Formula  Symmetry  System  Method  Remark  Result
reaction Ru(C6H6)(chd)(g) + 31/3 O3(g) → Ru(s) + 12 CO2(g) + 7 H2O(g)  -  chd: 1,3-cyclohexadiene  CCSD(T) with measured sublimation enthalpies  -  enthalpy of reaction at 298 K -84.89 eV
Cl-terminated α-cristobalite SiO2(101) (4.9 Cl/nm²)  -  Ga atom (in C2H6Ga; bonded to 2 C, and to Cl of the surface) of reacted GaMe3 (split into C2H6ClGa (with Cl from the slab, with no bond to the surface) and CH3 (on Si)), coverage 0.61 × 10¹⁴ cm⁻²  HSE06 ΔSCF on r2SCAN+rVV10 geometries  its lab check passed, but had no case like this; its calibration, in a metal, may not carry over; other products may be lower  binding energy E_b of the gallium 2p3/2 level with respect to the vacuum level of the surface without adsorbates (calibrated to one measured line) 1123.48 eV
surface dissociation step AlCl4* + * → AlCl3* + Cl* on Al/Ru-terminated RuAl(110)  -  -  harmonic transition-state theory on optB88-vdW//rev-vdW-DF2  the same calculation in rev-vdW-DF2 missed its lab check on barriers  log10 of the rate constant of the forward reaction in s⁻¹ at 200 °C 9.3; log10 of the rate constant of the forward reaction in s⁻¹ at 300 °C 9.8; log10 of the rate constant of the forward reaction in s⁻¹ at 400 °C 10.2; lg(k_rev/s⁻¹) at 300 °C, site-normalised, unit coverages 5.8
free-standing (001) slab of polar orthorhombic (Pca21) HfO2 with 6 cation layers  -  polar direction c, 1×2 lateral cell, positive face capped with 2 OH⁻ and negative face with 2 H⁺, 2 Sm atoms on the Hf sublattice and 1 vacant O site per 52 Å² cell, dopants confined to the outermost cation layer of the negative-polarity face  r2SCAN on r2SCAN+rVV10 geometries  the same calculation in r2SCAN+rVV10 missed its lab check; the doped film is only metastable with the dopants in the middle; includes a rearrangement of a face with the dopants in the middle  samarium segregation energy relative to the mid-slab position, negative values favorable -0.494 eV per Sm
wurtzite AlN  -  carbon replacing nitrogen, charge state +5, off-site C (interstitial–vacancy-like), free-carrier scattering neglected, directionally averaged  PBEsol (partly with r2SCAN force constants) + T-matrix and Boltzmann transport  the same calculation in r2SCAN missed its lab check on dopants that give free carriers; the defect's scattering is probably a little low  defect concentration for a 10% reduction in lattice thermal conductivity at 300 K 1.9e+18 cm^-3; defect concentration for a 50% reduction in lattice thermal conductivity at 300 K 2.5e+19 cm^-3
fluorinated m-HfO2(001) with 7.6 bridging F/nm²  -  O atom (bonded to C, and to Hf of the surface) of intact adsorbed acetic acid, coverage 0.95 × 10¹⁴ cm⁻²  HSE06 ΔSCF on r2SCAN+rVV10 geometries  not checked against measurements; one of several forms of this termination; the surface is metastable, as it has a lower form  O 1s BE shift (reference: O attached to C in AcOH vapor) 0.24 eV
fluorinated (-111) facet of m-HfO2 carrying 18.3 F per square nanometre  -  reaction Hf(OCH3)2* + F* + Si(CH3)3(OCH3)(g) → Hf(OCH3)3* + SiF(CH3)3(g) at a top Hf atom (originally bonded to 6 F; already out on the surface, 6.3 Å from its lattice site), restructured surface, 1.31 nm² supercell  ωB97M-V//r2SCAN+rVV10  not checked against measurements; includes a rearrangement of the surface; the surface has many rebuilt forms, and lower ones may exist; the surface is metastable, as it has a lower form  reaction energy of the ligand's uptake -0.35 eV
TaN  P-6m2  Rh migration by the vacancy mechanism, on Ta's site, paired with a vacancy of Ta  PBEsol on r2SCAN geometries  not checked against measurements  binding energy of the solute–vacancy pair (positive values mean binding) 0.92 eV
ZrSi2  Cmcm  vacancy-mediated migration of aluminum, on Si's site, paired with a Si vacancy, axes c < a < b, rich limits from the pure elements or spontaneous vacancy formation, competing phases ignored  RPBE on r2SCAN geometries  the same calculation in r2SCAN missed its lab check; diffusion in real samples may be far faster  activation energy of diffusion with equilibrium vacancies, Zr-rich 1.23 eV; activation energy of diffusion with equilibrium vacancies, Si-rich 2.06 eV
the reaction Al(C2H5)3* → Al(C2H5)2* + C2H5* on Al-terminated γ-TiAl(110) precovered with 2.9 CH3CH(CH3)O per nm²  -  1.37 nm² cell  rev-vdW-DF2  the saddle has no imaginary mode on a rigid slab  d_TS(Al-C), breaking bond 2.56 Å; net QTAIM charge on the adsorbate in the transition state -0.81 e; E_ZPE(TS) − E_ZPE(IS) 0.00 eV
surface reaction MoOCl4* + Si* ⟶ MoOCl3* + SiCl* over Si-terminated Mo3Si(110) with 8.9 nm⁻² of preadsorbed Si  -  cell cross-section 1.35 nm^2  optB88-vdW//rev-vdW-DF2  the same calculation in rev-vdW-DF2 missed its lab check on clean surfaces' barriers; only an estimate, as no saddle converged; it binds differently on the clean surface  transition-state destabilization relative to the clean surface, both energies referenced to the gas (positive = less stable) 1.00 eV
MoSi2  I4/mmm  added Cd atom, having taken the site of one Si, which it pushed off  DFT-r2SCAN  -  Cd magnetic moment 0 Bohr magnetons; defect relaxation volume 27.1 Å3; shortest Cd-Si interatomic distance 2.52 Å; shortest Cd-Mo interatomic distance 2.69 Å
clean InSb(110)  -  neutral Ga atom on In's site, 1.80 nm² cell  r2SCAN+rVV10  -  average Ga-host bond distance d_avg (surface atomic layer) 2.64 Å; average Ga–host bond length for Ga in the second atomic layer 2.68 Å; mean Ga–host bond length d_avg at a site in the third atomic layer 2.68 Å; mean Ga–host nearest-neighbor distance in the fourth atomic layer 2.68 Å; average bond length between a Ga atom in the sixth atomic layer and its host neighbors 2.68 Å
Cl on O's site in amorphous InGaZnO4  -  at an O site originally bonded to Ga at 1.89 Å, Ga at 1.89 Å, In at 2.20 Å  DD-PBE0  a learned potential made the glass; not checked against measurements; one site in one model  Fermi level, counted upwards from the conduction band minimum, at which the ion takes two electrons and parts into a neutral O vacancy and a distant ion (charge +1) -0.17 eV
clean Ge(111)-(2×2) with adatoms  -  reaction InCl3(g) → InCl2* + Cl* (dissociative adsorption; InCl2 goes to the Ge rest atom and Cl to the Ge adatom) at an adatom and the nearest rest atom (bare Ge and bare Ge), periodic surface cell, 1.66 nm²  r2SCAN+rVV10  the saddle may be that of another motion  d(In–Ge) at the TS (bond formed) 2.59 Å; d(Cl–Ge) at the TS (bond formed) 2.21 Å; transition-state interatomic distance of the In–Cl bond broken in the reaction 4.09 Å; lower bound on the imaginary frequency of the transition state 30 cm-1
OH-terminated m-ZrO2(001) (7.5 bridging OH nm⁻²)  -  surface O atom (bonded to H and 2 Zr; accepting an H bond from O, donating an H bond to O; 0.2 Å below the adsorbate-free surface's top heavy atom) beside reacted acetic acid (split into C2H3O2 (on Zr) and H (on O)), coverage 0.93 × 10¹⁴ cm⁻²  HSE06 ΔSCF on r2SCAN+rVV10 geometries  its lab check passed, but had no case like this; other products may be lower  binding energy E_b of the oxygen 1s level with respect to the vacuum level of the surface without adsorbates (calibrated to one measured line) 536.20 eV; O 1s BE shift from the substrate signal 1.15 eV